DFT results

CaZnGe2N4 (I-4) by r2SCAN -> mean phonon frequency (Ca) 239 cm-1, mean phonon frequency (Zn) 158 cm-1, mean phonon frequency (Ge) 274 cm-1, mean phonon frequency (N) 551 cm-1
B2AsP (P-4m2), at 300 K by r2SCAN -> lattice thermal conductivity within one 100 nm grain (a) 81 W/(m K), lattice thermal conductivity within one 100 nm grain (b) 81 W/(m K), lattice thermal conductivity within one 100 nm grain (c) 47 W/(m K)
HfZr3O8 (P1), free holes by HSE06 + spin-orbit coupling -> Seebeck coefficient at 600 K (doping 1e+18 per cm³) 752 μV/K, Seebeck coefficient at 600 K (doping 1e+19 per cm³) 554 μV/K, Seebeck coefficient at 600 K (doping 1e+20 per cm³) 360 μV/K, Seebeck coefficient at 600 K (doping 1e+21 per cm³) 189 μV/K
NiSi3P4 (I-42m), conduction electrons by r2SCAN + spin-orbit coupling (remark: The undoped crystal's own electrons and holes change the coefficient by 10 μV/K or more up to 10¹⁹ per cm³ at 600 K and up to 10²⁰ at 900 K, and the second set's often at heavier doping and lower temperature too. Those values hang on the gap, and on giving electrons and holes the same relaxation time. r2SCAN usually makes a gap too narrow. HSE06 gives these bands a gap of 0.90 eV) -> Seebeck coefficient at 600 K (doping 1e+18 per cm³) -114 μV/K, Seebeck coefficient at 600 K (doping 1e+19 per cm³) -401 μV/K, Seebeck coefficient at 600 K (doping 1e+20 per cm³) -244 μV/K, Seebeck coefficient at 600 K (doping 1e+21 per cm³) -99 μV/K
AgCo5S8 (F-43m), at 300 K by r2SCAN (remark: metallic, and in good metals electrons carry most of the heat; the lattice part leaves out scattering by electrons, so may be too high) -> lattice thermal conductivity 15 W/(m K), isotopically pure lattice thermal conductivity 15 W/(m K), lattice thermal conductivity in 100 nm grains 5.7 W/(m K), lattice thermal diffusivity 6.3 mm²/s, isochoric heat capacity 2.29 MJ/(m³ K), heat capacity weighted anharmonic linewidth percent of frequency 0.55
BaZrO3 (R-3c), electrons by r2SCAN + spin-orbit coupling -> Seebeck coefficient at 600 K (doping 1e+18 per cm³) -634 μV/K, Seebeck coefficient at 600 K (doping 1e+19 per cm³) -437 μV/K, Seebeck coefficient at 600 K (doping 1e+20 per cm³) -247 μV/K, Seebeck coefficient at 600 K (doping 1e+21 per cm³) -98 μV/K
Ba6Te5Se (C2/m) by r2SCAN + spin-orbit coupling -> undoped carriers of each sign (900 K) 2e+15 per cm³
C4H14F2N2O10P2U2 (P-1) by r2SCAN+rVV10 -> mean phonon frequency (F) 263 cm-1
La2MnGaO6 (P21/c) by r2SCAN+U -> nearest neighbours (Ga–O) 1.93 Å, nearest neighbours (Mn–O) 1.93 Å, nearest neighbours (La–O) 2.38 Å
Ba3Lu2O6 (I4/mmm), conduction electrons by HSE06 + spin-orbit coupling -> Seebeck coefficient at 300 K (doping 1e+18 per cm³) -544 μV/K, Seebeck coefficient at 300 K (doping 1e+19 per cm³) -346 μV/K, Seebeck coefficient at 300 K (doping 1e+20 per cm³) -149 μV/K, Seebeck coefficient at 300 K (doping 1e+21 per cm³) -21 μV/K
Ba4Zr3TiO12 (I4mm), O 1s core-level photoemission by HSE06 -> binding energy from the valence band top 526.21 eV
RbOH·H2O (Cmc21), conduction electrons by HSE06 + spin-orbit coupling -> Seebeck coefficient at 300 K (doping 1e+18 per cm³) -390 μV/K, Seebeck coefficient at 300 K (doping 1e+19 per cm³) -201 μV/K, Seebeck coefficient at 300 K (doping 1e+20 per cm³) -62 μV/K
Mo(PO4)F (C2/m), at 600 K by r2SCAN+U -> median free path (heat carriers) 5.9 nm, median speed (heat carriers) 3.1 km/s, median lifetime (heat carriers) 1.6 ps
CaPdF6 (R-3), conduction electrons by r2SCAN + spin-orbit coupling (remark: The electrons are so heavy that they may hop rather than move in bands, which the calculation assumes) -> Seebeck coefficient at 900 K (doping 1e+18 per cm³) -885 μV/K, Seebeck coefficient at 900 K (doping 1e+19 per cm³) -686 μV/K, Seebeck coefficient at 900 K (doping 1e+20 per cm³) -488 μV/K, Seebeck coefficient at 900 K (doping 1e+21 per cm³) -288 μV/K
C4H6CuN8 (P21/c) by r2SCAN+rVV10 and HSE06 -> electronic permittivity 2.77, ionic permittivity 1.60, refractive index 1.66, birefringence 0.386, reflectance below the gap 0.062, electronic polarisability 18.1 Å³ per formula unit
NdGa2Al2 (I4/mmm) by r2SCAN -> rms displacement along one axis at 0 K (Nd) 0.037 Å, rms displacement along one axis at 0 K (Ga) 0.044 Å, rms displacement along one axis at 0 K (Al) 0.056 Å